amorphous InGaZnO4 of low density (5.24 g/cm³), O atom (bonded to 1 In, 1 Ga and 1 Zn; 3.02 Å from the defect) at an O vacancy (charge +2; the missing O was bonded to 2 In and 1 Ga; nearest metals In at 2.4 Å, Ga at 2.5 Å, In at 2.6 Å, Ga at 3.2 Å and In at 3.4 Å) / LAK on r2SCAN geometries (remark: such values missed their lab check; a learned potential made the glass) / C_Q (e²qQ/h) of ¹⁷O 5.02 MHz